Simulation summary

We ran HSE on the B_Si–Hᵢ complex in β-Si₃N₄ (spin state with total moment 1 μB for defect charge -1 and 0 μB for defect charge -2, metastable form of the defect at charge -2) (remark: one charge is never the lowest (negative U); it has rearranged away from the named sites; the pair isn't bound at some charges; such energies were too low in their lab check) and found that its photon energy of vertical emission on electron capture at charge -1, if radiative is 0.83 eV, its vertical photoionisation energy for electron release from charge state -2 is 4.63 eV, its Eem for hole capture at q = -2 (vertical, if radiative) is 1.14 eV and its vertical absorption energy for exciting a valence band electron to the defect at charge -1 is 4.93 eV.
We ran HISS on As_O in beta-Ga₂O₃ (O sublattice position coordinated by 4 Ga atoms, mean separation 2.01 Å, total spin magnetization 1 μB (charge state +4), 0 μB (charge state +3)) (remark: it has rearranged away from the named sites; one charge is never the lowest (negative U); an unsure charge correction; one vibration describes it poorly; the host also self-traps holes; such values missed their lab check) and found that its photoluminescence linewidth at 0 K for recombination of a valence-band hole with the defect in charge state +3 is 0.46 eV.
We ran B3LYP-D4/C-PCM on the first intermediate in the aqueous cleavage of the Si-O bond of SiF3-OSiH3 (a cluster model of SiO2) by acid hydrolysis with H3O⁺ (3 further explicit waters, etchant at 1 mol/L, associative path; at this point: adduct) and found that its Si-O bond distance (bond to the leaving group) is 1.630 Å.
When the etch step *Ga + *OH + HF(g) + NH3(g) → *Ga-F + H2O(g) + NH3(g) (HF turning OH into H2O, with NH3 as the proton's relay, with its F going to Ga) on OH-covered amorphous InGaZnO₄ (6.9 nm⁻²) (cell area 1.16 nm²) is calculated with rev-vdW-DF2//r2SCAN+rVV10 (remark: not checked against measurements; a higher saddle may lie on the way; one patch of a glass that a learned potential made; the product is barely a minimum; the saddle covers only a later part of the step; the saddle covers only part of the step; the surface is metastable, as it has a lower form), the reverse activation barrier relative to the adsorbed products is 0.01 eV.
When trimethylaluminium adsorbed on a full inhibitor layer of bis(dimethylamino)dimethylsilane (bound by SiMe2(NMe2)2 + H* → SiC4H12N* + C2H7N; 1.8 per nm²), less one molecule per cell, on amorphous Al₂O₃ with 7.2×10¹⁴ OH/cm² (lateral cell area 1.11 nm², under 10 Pa of gas) is calculated with transition-state theory on r2SCAN+rVV10 (remark: not checked against measurements; one patch of a glass that a learned potential made; the slab has a lower form; with estimated vibrations), the log10 θeq of the intact molecule at 250 °C, neglecting reactions is 0.0.
We ran GGA-PBEsol on polar orthorhombic (Pca21) ZrO2 with Al on 3.12% of the cation sites, Ga on 3.12% of the cation sites and compensating vacancies on 1.56% of the O sites (stress-free, one quasi-random Zr30AlGaO63 cell, single domain, axis 1 the long one and 3 along the polarization as counted from fluorite) (remark: not checked against measurements) and found that its elastic constant C44 is 59 GPa, its elastic constant C55 is 48 GPa and its elastic constant C66 is 89 GPa.
We ran TASK on an O vacancy with added H near the interface of SiO2 on the polar faces of 4H-SiC (0.9 Å into the amorphous SiO₂ from interface 1, the Si face (0001) of 4H-SiC against SiO₂) (remark: one site in one model; shallow levels aren't counted; the passivant doesn't stay bonded at the defect) and found that its favored charge state with the Fermi energy at the 4H-SiC VBM is 1 e and its defect charge state with the Fermi level at the conduction band edge of 4H-SiC is -1 e.
When the reaction Cl* + Si2H6 → H* + SiH2(SiH3)Cl on Si(100)-(2×1), with one Cl on each dimer atom (1.18 nm² cell) is calculated with optB88-vdW//r2SCAN+rVV10 (remark: not checked against measurements), the ΔEr for forming the adsorbed products from the non-interacting reactants is -0.09 eV, the reaction energy between isolated reactants and isolated products is 0.04 eV and the reaction energy for desorption of the gaseous product is 0.13 eV.
We ran transition-state theory on rev-vdW-DF2//r2SCAN+rVV10 (no better than guessing on published processes) on the initial uptake of tricarbonyl(1,3-cyclohexadiene)ruthenium after the inhibitor butanal (100 Pa; a layer with a one-molecule gap in each cell wherever it stays) on bare Ru(0001) as against amorphous SiO₂ with 4.1 × 10¹⁴ OH/cm² (partial pressure of the precursor: 10 Pa) (remark: this method missed its lab check on sticking probabilities; first steps on ideal surfaces, not a film's selectivity; one patch of a glass that a learned potential made; the limits are for a further step that takes 1 s or no time; the slab has a lower form; this approach missed its lab check on selectivity; uptake on Ru(0001) may be too high; uptake on SiO2 may be too low) and found that its lower bound on the uptake rate on Ru(0001) relative to that on SiO₂ at 150 °C, as log10 is -3.3, its lower bound on the uptake rate on Ru(0001) relative to that on SiO₂ at 250 °C, as log10 is -3.1, its lower bound on the uptake rate on Ru(0001) relative to that on SiO₂ at 350 °C, as log10 is -3.0, its log10(uptake rate on Ru(0001) / uptake rate on SiO₂) at 150 °C, upper limit is 6.0, its log10(uptake rate on Ru(0001) / uptake rate on SiO₂) at 250 °C, upper limit is 6.2 and its log10(uptake rate on Ru(0001) / uptake rate on SiO₂) at 350 °C, upper limit is 4.7.
We ran scalar-relativistic LDA on an isolated pair of neutral Sn and Cs atoms (lowest electronic state found, relative to the separate atoms) (remark: not checked against measurements) and found that its E_int at R = 0.8 Å is 766.2 eV, its E_int at R = 0.9 Å is 487.6 eV, its E_int at R = 1 Å is 312.5 eV, its E_int at R = 1.1 Å is 204.9 eV, its E_int at R = 1.2 Å is 138.0 eV and its E_int at R = 1.3 Å is 94.98 eV.
When Ge on Si's site in C54 TiSi2 (Fddd) is calculated with GGA-PBEsol (remark: not checked against measurements), the minimum principal component of the elastic dipole tensor (positive = expansive) is 2.2 eV, the intermediate eigenvalue of the elastic dipole tensor (positive for lattice expansion) is 2.3 eV and the largest principal value of the elastic dipole tensor (positive for lattice expansion) is 2.6 eV.
When an isolated pair of neutral K and Mo atoms (lowest electronic state found, head-on collision, by centre-of-mass energy) is calculated with scalar-relativistic ωB97M-V (remark: not checked against measurements), the internuclear separation at closest approach for E = 1000 eV is 0.565 Å and the internuclear separation at closest approach for E = 3000 eV is 0.3862 Å.
We ran CCSD(T)//ωB97X-D3(BJ) on the Fe(CO) + NO dissociation channel of the isolated Fe(CO)(NO) molecule (remark: not checked against measurements; some of this molecule's thresholds have a large triples correction; a ground state's spin is unsure) and found that its BDE at 0 K is 2.31 eV.
When the second transition state in the aqueous cleavage of the Zn-O bond of Zn(OH)(H2O)2-OGa(OH)2(H2O) (a cluster model of an oxide of In, Ga, Zn or Sn, such as IGZO or ITO) by H3PO4 (3 further explicit waters, etchant at 1 mol/L, a path on which the metal first binds the new group; at this point: Zn-O breaks) is calculated with B3LYP-D4/C-PCM, the Zn-O bond distance (bond to the leaving group) is 2.983 Å and the magnitude of the imaginary frequency ν‡ is 57 cm-1.
When the Σ29 symmetric tilt GB with boundary plane (730) and rotation axis [001] in face-centred cubic Cu is calculated with r²SCAN, the largest cavity radius, center to nearest nucleus is 2.04 Å.
We ran RPBE//r2SCAN+rVV10 on the reaction SiMe2(nOct)(NMe2) → SiC11H26N* + CH3* (SiMe2(nOct)(NMe2) = (dimethylamino)dimethyl(octyl)silane) on clean W(110) (supercell area of 1.48 nm²) (remark: not checked against measurements) and found that its reaction energy with the products still adsorbed and the surface annealed, referenced to the separated reactants is 0.30 eV.
We ran PBEsol ΔSCF on r2SCAN+rVV10 geometries on an O atom (bonded to 3 Mo of the surface; one of 2 alike) of reacted RuO4 (split into ORu (on Mo) and 3 × O (on Mo)) on clean Mo(110) (surface coverage 0.89 nm⁻²) (remark: not checked against measurements; other products may be lower) and found that its O 1s core-electron binding energy shift (ΔCEBE) relative to O bound to Ru in an isolated RuO₄ molecule once the adsorbate-free substrate's work function is added is -4.24 eV.
We ran GGA-PBEsol on the [1̄21̄0]-oriented step edge on the (101̄0) face of Ru (P6₃/mmc, #194) (9-fold coordinated Ru atom (cutoff 3.15 Å) on the unreconstructed (303̄1) vicinal surface, monolayer-high steps, 12.7 Å wide terraces with closely spaced top two planes, PBEsol minimum-energy edge termination with 8-fold coordinated Ru as its least coordinated atom) and found that its displacement u⊥ from the bulk lattice site (normal to the vicinal plane, positive outwards) is -0.05 Å, its average bond length change relative to bulk is -0.8 % and its occupied d-band center relative to the Fermi level is -2.76 eV.
We ran r2SCAN+rVV10 on a free-standing slab model of the anatase (I41/amd) TiO₂ (001) surface containing 6 cation layers (under -2% biaxial strain, clean surfaces) (remark: not checked against measurements) and found that its mean bond length in cation plane 1 from each surface, averaged over both sides is 1.884 Å, its mean bond length in cation plane 2 from each surface, averaged over both sides is 1.931 Å and its mean bond length in cation plane 3 from each surface, averaged over both sides is 1.930 Å.
We ran r2SCAN+rVV10 on a Pca2_1 HfO₂ (101) slab in vacuum (12 cation layers) (spontaneous polarization along c, positive termination takes up 1 OH⁻ and negative termination 1 H⁺, both per 36 Å²) (remark: not checked against measurements) and found that its d_7,8 (cation layers numbered from the P+ surface) is 1.806 Å, its d_8,9 (cation layers numbered from the P+ surface) is 1.824 Å, its d_9,10 (cation layers numbered from the P+ surface) is 1.786 Å, its d_10,11 (cation layers numbered from the P+ surface) is 1.911 Å and its d_11,12 (cation layers numbered from the P+ surface) is 1.614 Å.
When S_C in 4H-SiC (4H, C(h) site, q = +2) is calculated with GGA-PBEsol, the on-site IFC of S (softest axis) is 18.3 eV/Å², the on-site force constant of S along the intermediate principal axis is 18.5 eV/Å² and the maximum principal value of the onsite force-constant tensor Φii of the sulfur atom is 18.5 eV/Å².
When RuAl (Pm-3m) (under a constant hydrostatic tension of 2 GPa, in shear on (110) along [001], other stresses relaxed, stress and strain counted from the hydrostatic state) is calculated with r²SCAN (remark: run without spin, though a magnetic state lies lower at the highest stress; past the first instability in r2SCAN), the d_min(Ru–Al) at peak stress (neighbor pairs of the unstrained lattice) is 2.45 Å, the max. Ru-Al interatomic distance at max. stress (zero-strain neighbor list) is 2.97 Å, the d_min(Ru–Ru) at peak stress (neighbor pairs of the unstrained lattice) is 2.97 Å, the longest Ru–Ru bond length at peak stress (bonds as defined in the unstrained crystal) is 3.09 Å, the d_min(Al–Al) at peak stress (neighbor pairs of the unstrained lattice) is 2.97 Å and the longest Al–Al bond length at peak stress (bonds as defined in the unstrained crystal) is 3.09 Å.
When the reaction [Bi(H₂O)₈]³⁺ + NO₃⁻ ⇌ [Bi(NO₃)(H₂O)₇]²⁺ + H₂O in aqueous solution (ligand, in any protonation state: nitrate) is calculated with ωB97M-V/SMD//B3LYP-D4 with 12 explicit outer waters (remark: this method missed its lab check; the method's mean absolute error on like measurements is 1.8 log units; a species often fell apart among outer waters), the log₁₀ K_bind (25 °C) is 1.8 and the standard Gibbs free energy of reaction at 25 °C is -10.0 kJ mol⁻¹.
When the gas-phase reaction TiF(NMe2)3 → TiF(NMe2)2 + NMe2 is calculated with PBE0-D3(BJ), the interatomic distance from titanium to the nitrogen atom of the leaving ligand in the reactant is 1.882 Å, the total Wiberg-Mayer bond index to the leaving ligand is 1.01, the relaxed force constant of the cleaved bond, before cleavage is 326 N/m, the q_Bader(LG), reactant (LG = leaving group) is -0.48 e and the De (frozen fragment geometries) is 355 kJ mol⁻¹.